First-principles data

Mn$_2$Fe$_5$Al (R$\bar{3}$m) | DFT-r2SCAN | maximum on-site magnetic moment 3.22 Bohr magnetons | volume magnetization μ$_{0M}$ 2.26 T | unsigned degree of spin polarisation at E$_F$ 53 % | magnetic energy difference ΔE = E$_{other}$ − E$_{FM}$ (lowest-energy other order) 15 meV per magnetic atom
MgNiGe$_2$O$_6$ (R3) | DFT-r2SCAN (remark: the magnetic order is undecided) | maximum on-site magnetic moment 1.65 Bohr magnetons | volume magnetization μ$_{0M}$ 0.24 T | magnetic energy difference ΔE = E$_{other}$ − E$_{FM}$ (lowest-energy other order) -3 meV per magnetic atom